DFT results

We ran PW91 on the (001) face of FeB-type BTi (9.1 Å film) (remark: doubtful: it includes the strain energy of another functional's geometry) and found that its surface energy is 3.1 J/m^2.

When the (10-10) face of hexagonal ordered Mg<sub>0.5</sub>Zn<sub>0.5</sub>Se (P6<sub>3</sub>mc, hexagonal) (10.8 Å film) is calculated with PBE+D3(BJ) (remark: doubtful: it includes the strain energy of another functional's geometry), the surface energy is 0.7 J/m^2.

When the (100) surface of PtPdSi2 (Pmn21) (5.3 Å film) is calculated with PBE, the surface energy is 1.3 J/m^2.

We ran LDA on the (010) face of orthorhombic BFeNi (Ima2, orthorhombic) (10.0 Å film) (remark: doubtful: it includes the strain energy of another functional's geometry) and found that its surface energy is 3.5 J/m^2.

When the (11-20) face of trigonal ordered In<sub>0.5</sub>Ga<sub>0.5</sub>N (P3m1, trigonal) (5.0 Å film) is calculated with PBE+D4 (remark: doubtful: it includes the strain energy of another functional's geometry), the surface energy is 1.7 J/m^2.

We ran CHGNet 0.3.0 (machine-learned potential) on the (11-20) face of trigonal As<sub>2</sub>CaCd<sub>2</sub> (P-3m1, trigonal) (4.5 Å film) and found that its surface energy is 0.3 J/m^2.

We ran BLYP on the (10-10) surface of CoAg (R-3m) (6.2 Å film) (remark: doubtful: it includes the strain energy of another functional's geometry) and found that its surface energy is 0.5 J/m^2.

When the (100) surface of MnFeGe4 (I422) (5.8 Å film) is calculated with PET-OMat-S (machine-learned potential), the surface energy is 1.1 J/m^2.